{"formula": "N3S4Cl", "sg": "Cmcm", "xc": "r2SCAN+D4", "calculated density [g/cm^3]": 2.16, "energy relative to the most stable decomposition products [meV atom⁻¹]": 405}
{"formula": "CaAlSiH", "sg": "P3m1", "xc": "r2SCAN", "calculated density [g/cm^3]": 2.29, "energy relative to the most stable decomposition products [meV atom⁻¹]": 5, "E_coh per atom [eV per atom]": 3.64}
{"formula": "Fe4Mo3O13", "sg": "P1", "xc": "r2SCAN+U", "calculated density [g/cm^3]": 2.37, "energy relative to the most stable decomposition products [meV atom⁻¹]": 182}
{"formula": "CsVMoCl6", "sg": "P3m1", "xc": "r2SCAN+U+rVV10", "calculated density [g/cm^3]": 3.04, "energy relative to the most stable decomposition products [meV atom⁻¹]": 32}
{"formula": "MnOF", "sg": "Pna21", "xc": "r2SCAN+U", "calculated density [g/cm^3]": 4.70, "energy relative to the most stable decomposition products [meV atom⁻¹]": 63, "DOS(EF) [per eV per atom]": 0.02}
{"formula": "NaCu4S3", "sg": "R-3m", "xc": "r2SCAN", "calculated density [g/cm^3]": 4.85, "energy relative to the most stable decomposition products [meV atom⁻¹]": 4, "E_coh per atom [eV per atom]": 3.67, "DOS(EF) [per eV per atom]": 0.49}
{"formula": "NbCo2Rh5", "sg": "P4/mmm", "xc": "r2SCAN", "calculated density [g/cm^3]": 11.06, "E_coh per atom [eV per atom]": 5.64, "DOS(EF) [per eV per atom]": 0.684}
{"formula": "SrLa2FeO5", "sg": "I4/mcm", "xc": "PBE", "calculated density [g/cm^3]": 6.12, "energy relative to the most stable decomposition products [meV atom⁻¹]": 151, "E_coh per atom [eV per atom]": 6.04, "DOS(EF) [per eV per atom]": 0.26}